Calculated properties

| crystal | system | functional | remark | ΔEB(O 1s, initial state) with respect to the pristine-film O average [eV] | initial-state ΔBE(O 1s) vs. the same atom without the defect [eV] |
|---|---|---|---|---|---|
| amorphous InGaZnO4 (cooled at 3 K/ps) | O atom (bonded to 1 In and 2 Ga; 1.77 Å from the defect) at interstitial H (charge +1; as a hydroxyl; nearest metals Zn at 2.3 Å, Ga at 2.4 Å, In at 2.5 Å, In at 2.8 Å and Zn at 3.0 Å) | DFT (r2SCAN) | not checked against measurements; a learned potential made the glass; includes a lasting rearrangement of the glass; without the cell's charged background, about 0.2 eV higher per unit of positive charge; with the core hole its sign may differ | 0.23 | 0.22 |